Simulation summary

compound & system & functional & remark & result \\
\hline
hydrogen-terminated silicon (111) with one Si-H bond per top-layer atom & etch step (*Si)3Si(NH2) + HF(g) → (*Si)2SiF(NH2) + *SiH (HF breaking the Si-Si back bond), cell area 1.15 nm² & HSE06-D3(BJ)//r2SCAN+rVV10 & not checked against measurements & adsorption energy before reaction (negative if bound) -0.52 eV; reaction energy (from the separated reactants to the product) -0.21 eV \\
hydroxylated α-cristobalite SiO2(101) (4.9 OH/nm², single silanols) & etch step (*O)3TiF + HCl(g) → (*O)2TiClF···*OH (HCl adding across the Ti-O back bond; Ti in place of the reacting Si atom), cell area 1.63 nm² & HSE06-D3(BJ)//r2SCAN+rVV10 & not checked against measurements & adsorption energy before reaction (negative if bound) -0.49 eV; reaction energy (from the separated reactants to the product) -0.32 eV; reaction energy (from the separated reactants to the product, at the best site found) -0.70 eV \\